First-principles data

With HSE06, we obtain for NiCuPt in Imma (at 4.5 GPa) a D(E) averaged from about 0.2 eV below to about 0.2 eV above E_F of 0.245 states/eV per atom, a degree of spin polarisation around E_F of -25.35 % and a largest atomic spin magnetic moment of 0.827 μ_B.